Computed values

| formula | symmetry | system | theory | result | measured |
|---|---|---|---|---|---|
| Li4Cl3Br | Pm-3m | -1.2% biaxial strain in the (001) plane | DFT-HSE06 | density 2.540 g/cm³; mean distance to the nearest neighbour 2.577 Å; shortest distance from Li to its first shell of neighbours 2.577 Å; longest distance from Li to its first shell of neighbours 2.634 Å; strain normal to the (001) plane 1.017 % | - |
| cubic Rb<sub>2</sub>SiF<sub>6</sub> | Fm-3m, No. 225 | - | DFT-HSE06 | density 3.349 g/cm³; mean distance to the nearest neighbour 1.999 Å; lattice constant a 8.530 Å; mean distance from the Rb site to its 12 nearest neighbours 3.047 Å | density = 3.332 g/cm³ (293 K), a = 8.45 Å (K2PtCl6 type) |
| Re<sub>3</sub>FeB<sub>4</sub> | Pm, No. 6 | - | DFT-r2SCAN | density 14.19 g/cm³; mean distance to the nearest neighbour 2.025 Å; lattice constant a 4.356 Å; lattice constant b 2.970 Å; lattice constant c 5.952 Å; β of the conventional cell 90.89 ° | - |
| Mg<sub>2</sub>SiGeAs<sub>4</sub> | I-4, No. 82 | - | DFT-HSE06 | density 3.873 g/cm³; mean distance to the nearest neighbour 2.434 Å; lattice constant a 5.943 Å; lattice constant c 10.90 Å; mean distance from the Si site to its 4 nearest neighbours 2.358 Å | - |
| Cd<sub>2</sub>HgS<sub>2</sub>Te | P3m1, No. 156 | - | DFT-r2SCAN | density 5.965 g/cm³; mean distance to the nearest neighbour 2.589 Å; lattice constant a 4.325 Å; lattice constant c 10.60 Å; mean distance from the Hg site to its 4 nearest neighbours 2.669 Å | - |
| WFe<sub>3</sub> | Pm-3m, No. 221 | - | DFT-r2SCAN | density 12.18 g/cm³; mean distance to the nearest neighbour 2.568 Å; lattice constant a 3.631 Å; mean distance from the Fe site to its 12 nearest neighbours 2.568 Å | - |
| BaCaLa<sub>2</sub>Au | P4/mmm, No. 123 | - | DFT-r2SCAN | density 5.122 g/cm³; mean distance to the nearest neighbour 3.224 Å; lattice constant a 5.964 Å; lattice constant c 5.944 Å; mean distance from the Au site to its 6 nearest neighbours 2.979 Å | - |
| MgPtCuTl | F-43m | - | DFT-r2SCAN | density 11.99 g/cm³; mean distance to the nearest neighbour 2.799 Å; lattice constant a 6.464 Å; mean distance from the Tl site to its 8 nearest neighbours 2.799 Å | - |
| C2INO | P-1 | - | HSE06+D3 | density 2.615 g/cm³; mean distance to the nearest neighbour 1.360 Å; lattice constant a 4.376 Å; lattice constant b 7.187 Å; lattice constant c 7.992 Å; mean distance from the I site to its first shell of neighbours 2.105 Å | - |
| orthorhombic Ag<sub>3</sub>Sn | - | - | DFT-r2SCAN | density 9.753 g/cm³; mean distance to the nearest neighbour 2.955 Å; shortest distance from Ag to its first shell of neighbours 2.948 Å; longest distance from Ag to its first shell of neighbours 3.047 Å | density = 9.83 g/cm³ (aged filings) |
| ScHf2Ir3 | P4/mmm | - | DFT-r2SCAN | density 15.83 g/cm³; mean distance to the nearest neighbour 2.807 Å; lattice constant a 3.117 Å; lattice constant c 10.57 Å; mean distance from the Ir site to its 14 nearest neighbours 3.006 Å | - |
| YAgGa | P-6m2, No. 187 | - | DFT-r2SCAN | density 7.013 g/cm³; mean distance to the nearest neighbour 2.796 Å; lattice constant a 4.564 Å; lattice constant c 6.994 Å; mean distance from the Ga site to its 3 nearest neighbours 2.650 Å | - |
| MgAu2SiSSe3 | Cm | - | DFT-r2SCAN | density 6.239 g/cm³; mean distance to the nearest neighbour 2.311 Å; lattice constant a 8.198 Å; lattice constant b 8.027 Å; lattice constant c 7.012 Å; β of the conventional cell 124.4 ° | - |
| Ag<sub>2</sub>GaAl<sub>2</sub> | P-3m1, No. 164 | - | DFT-r2SCAN | density 6.268 g/cm³; mean distance to the nearest neighbour 2.590 Å; lattice constant a 4.376 Å; lattice constant c 5.422 Å; mean distance from the Ag site to its 11 nearest neighbours 2.826 Å | - |
| Mg<sub>4</sub>Pt<sub>3</sub>AuAl<sub>2</sub> | C2, No. 5 | - | DFT-r2SCAN | density 8.776 g/cm³; mean distance to the nearest neighbour 2.590 Å; lattice constant a 8.896 Å; lattice constant b 5.491 Å; lattice constant c 8.165 Å; β of the conventional cell 117.7 ° | - |
| Lu<sub>5</sub>ScTaO<sub>12</sub> | P1, No. 1 | - | DFT-r2SCAN | density 9.026 g/cm³; mean distance to the nearest neighbour 2.076 Å; lattice constant a 6.245 Å; lattice constant b 6.279 Å; lattice constant c 6.323 Å; mean distance from Sc to its 6 nearest neighbours 2.153 Å | - |